1. TiZnMg2 (P4/mmm): HSE03 bulk modulus 68 GPa
2. CrPt6Al (P4/mmm): MACE-MPA-0 (machine-learned potential) bulk modulus 233 GPa
3. Hf2TaNbCr8 (P-4m2): r2SCAN bulk modulus 227 GPa
4. Sc2PAs (R-3m): MACE-MPA-0 (machine-learned potential) bulk modulus 91 GPa
5. Al2B2P3As (P3m1): PET-MAD-S 1.6 (machine-learned potential) bulk modulus 102 GPa
6. AlTi4Mo5 (P4/mmm): PET-OMAD-S (machine-learned potential) bulk modulus 162 GPa
7. Sr2Pd3ZnGe4 (P-4m2): r2SCAN bulk modulus 87 GPa
8. MgHgZn2Te4 (R3m): MACE-MPA-0+D3(BJ) (machine-learned potential) bulk modulus 46 GPa
9. CdMnSe2 (Cm): MACE-MPA-0+D3(BJ) (machine-learned potential) bulk modulus 44 GPa
10. Mn2Co4AlSn (R-3m), at the lattice parameters of Mn2Co4AlGe: r2SCAN bulk modulus 259 GPa
11. Al6Se5S (P3m1): PET-OMAD-S+D3(BJ) (machine-learned potential) bulk modulus 39 GPa
12. HgTe (Pnma): r2SCAN+D3(BJ) bulk modulus 21 GPa [measured: HgTe (zincblende, F-43m): bulk modulus 42.3 GPa]
13. Ga4C3 (R-3m): r2SCAN bulk modulus 147 GPa
14. Ta3Ir3Ge2Si (P-62m): PET-OMat-S (machine-learned potential) bulk modulus 238 GPa
15. RuFeCoGa (P-42m): MACE-MPA-0 (machine-learned potential) bulk modulus 204 GPa
16. RuPtNi4 (C2/m): MACE-MPA-0 (machine-learned potential) bulk modulus 221 GPa